Task: estimate the DFT-r2SCAN result for BeCd2ZnS4 in R3m (-2.4% [11-20] uniaxial strain).
Answer: energy relative to the unstrained cell 2.408 meV/atom and uniaxial stress, positive in tension -1.553 GPa

Task: estimate the PET-OMat-S (machine-learned potential) result for La2AgAuIn2Ga4 in C2 (+1.6% biaxial strain in the (001) plane).
Answer: energy relative to the unstrained cell 4.388 meV/atom and mean in-plane stress, positive in tension 1.911 GPa

Q: What does DFT-r2SCAN give for rhombohedral GeTe (biaxially strained by +1% in the (0001) plane)?
A: The energy relative to the unstrained cell is 1.574 meV/atom and the mean in-plane stress, positive in tension is 0.894 GPa.

Task: estimate the vdW-DF3-opt2 result for Zn4OTe3 in P-43m (biaxially strained by +3% in the (001) plane).
Answer: energy relative to the unstrained cell 7.944 meV/atom and mean in-plane stress, positive in tension 1.884 GPa

Q: What does r2SCAN+rVV10 give for h-BN (shear strain of +3% between the [11-20] and [1-100] directions)?
A: The energy relative to the unstrained cell is 8.999 meV/atom and the shear stress is 10.88 GPa.

Task: estimate the rigid-ion Morse (force field) result for SrSiO3 in Pm-3m (-2.4% strain along [110], no Poisson relaxation).
Answer: energy relative to the unstrained cell 8.368 meV/atom and uniaxial stress, positive in tension -11.01 GPa

Q: What does GAM give for Mg3Zn3S2Te3Se in Cm (+2% [010] uniaxial strain)?
A: The energy relative to the unstrained cell is 1.736 meV/atom and the uniaxial stress, positive in tension is 1.034 GPa.

Q: What does DFT-PBEsol give for hawleyite (CdS) (biaxially strained by +3% in the (111) plane)?
A: The energy relative to the unstrained cell is 12.90 meV/atom and the mean in-plane stress, positive in tension is 2.909 GPa.

Q: What does DFT-HSE06 give for In4Al2PSb5 in P3m1 (biaxially strained by -1.5% in the (0001) plane)?
A: The energy relative to the unstrained cell is 4.867 meV/atom and the mean in-plane stress, positive in tension is -1.688 GPa.

Task: estimate the rVV10 result for MgTe in R-3m (+1% [11-20] uniaxial strain).
Answer: energy relative to the unstrained cell 0.338 meV/atom and uniaxial stress, positive in tension 0.326 GPa

Q: What does r2SCAN+SOC give for FrYSe2 in R-3m (+1.6% uniaxial strain along [11-20])?
A: The energy relative to the unstrained cell is 1.438 meV/atom and the uniaxial stress, positive in tension is 0.857 GPa.

Q: What does DFT-r2SCAN give for Zr3GeO8 in I-42m (biaxially strained by -1% in the (110) plane)?
A: The energy relative to the unstrained cell is 2.552 meV/atom and the mean in-plane stress, positive in tension is -3.777 GPa.

Task: estimate the HSEsol result for SnSi6C in P-42m (+2.4% biaxial strain in the (001) plane, other dimensions held).
Answer: energy relative to the unstrained cell 15.68 meV/atom and mean in-plane stress, positive in tension 5.438 GPa

Q: What does DFT-PBEsol give for fergusonite LaNbO4 in C2/c (-1.2% biaxial strain in the (001) plane)?
A: The energy relative to the unstrained cell is 1.977 meV/atom and the mean in-plane stress, positive in tension is -1.977 GPa.

Q: What does DFT-r2SCAN give for Sn2S3Se in Ima2 (-2% biaxial strain in the (001) plane)?
A: The energy relative to the unstrained cell is 6.042 meV/atom and the mean in-plane stress, positive in tension is -2.017 GPa.

Q: What does vdW-DF2 give for Mg2Cd3SSe4 in R3m (biaxially strained by +1.5% in the (0001) plane)?
A: The energy relative to the unstrained cell is 2.901 meV/atom and the mean in-plane stress, positive in tension is 1.110 GPa.

Q: What does SG4 give for Cd2Ge2AsP3 in C2 (+2% strain along [100], no Poisson relaxation)?
A: The energy relative to the unstrained cell is 2.995 meV/atom and the uniaxial stress, positive in tension is 2.179 GPa.

Task: estimate the WC result for Ba2InO3F in P4/nmm (+2% biaxial strain in the (001) plane, other dimensions held).
Answer: energy relative to the unstrained cell 9.248 meV/atom and mean in-plane stress, positive in tension 4.142 GPa

Task: estimate the DFT-r2SCAN result for MgAl2O4 spinel in Fd-3m (+1% uniaxial strain along [110]).
Answer: energy relative to the unstrained cell 0.820 meV/atom and uniaxial stress, positive in tension 2.768 GPa

Q: What does DFT-PBEsol give for Tl2HSeBr in P21/m (+1.2% biaxial strain in the (001) plane)?
A: The energy relative to the unstrained cell is 0.492 meV/atom and the mean in-plane stress, positive in tension is 0.246 GPa.

Task: estimate the r2SCAN+D3(BJ)-ATM result for AlIn3N2PAs in P1 (-1% [001] uniaxial strain).
Answer: energy relative to the unstrained cell 0.733 meV/atom and uniaxial stress, positive in tension -1.237 GPa

Task: estimate the DFT-r2SCAN result for rock-salt GaN in Fm-3m (biaxially strained by -3% in the (111) plane).
Answer: energy relative to the unstrained cell 34.97 meV/atom and mean in-plane stress, positive in tension -21.08 GPa

Q: What does SevenNet-l3i5 (machine-learned potential) give for Mg2GaBiO6 in R3 (biaxially strained by -1.5% in the (10-10) plane)?
A: The energy relative to the unstrained cell is 4.102 meV/atom and the mean in-plane stress, positive in tension is -3.878 GPa.

Task: estimate the vdW-DF-C09 result for HfZrO4 in I-4m2 ((001) biaxial strain, ε∥ = +1.5%, ε⊥ = 0).
Answer: energy relative to the unstrained cell 8.853 meV/atom and mean in-plane stress, positive in tension 6.416 GPa

Q: What does r2SCAN+rVV10 give for CoAsO4 in C2/m (biaxially strained by -1.2% in the (100) plane)?
A: The energy relative to the unstrained cell is 5.148 meV/atom and the mean in-plane stress, positive in tension is -6.857 GPa.

Q: What does PET-MAD-S 1.6 (machine-learned potential) give for MgYAu2Cd2 in P-3m1 (biaxially strained by +1% in the (0001) plane)?
A: The energy relative to the unstrained cell is 2.392 meV/atom and the mean in-plane stress, positive in tension is 1.774 GPa.

Q: What does HSE12s give for Pt7Ni2 in P-31m (biaxially strained by +0.8% in the (11-20) plane) (remark: doubtful)?
A: The energy relative to the unstrained cell is 2.098 meV/atom and the mean in-plane stress, positive in tension is 2.839 GPa.

Task: estimate the vdW-DF3-opt1 result for Te in P3121 (shear strain of +4.5% between the [0001] and [1-100] directions) (remark: doubtful: it relaxed to a cell whose proportions differ from the given one's by over 8%).
Answer: energy relative to the unstrained cell 10.09 meV/atom and shear stress 2.251 GPa

Task: estimate the SevenNet-l3i5 (machine-learned potential) result for L10 CoPt in P4/mmm (-1% uniaxial strain along [001]).
Answer: energy relative to the unstrained cell 0.697 meV/atom and uniaxial stress, positive in tension -1.626 GPa

Q: What does DFT-r2SCAN give for MgCdSTe in Pmm2 (biaxially strained by -3% in the (001) plane)?
A: The energy relative to the unstrained cell is 8.035 meV/atom and the mean in-plane stress, positive in tension is -1.480 GPa.

Q: What does DFT-r2SCAN give for AuGaTe2 in I-42d (+3.6% [110] uniaxial strain)?
A: The energy relative to the unstrained cell is 6.915 meV/atom and the uniaxial stress, positive in tension is 1.997 GPa.

Q: What does EAM (force field) give for Cu2Co2PtNi in P4/mmm (biaxially strained by -1% in the (001) plane)?
A: The energy relative to the unstrained cell is 1.015 meV/atom and the mean in-plane stress, positive in tension is -1.389 GPa.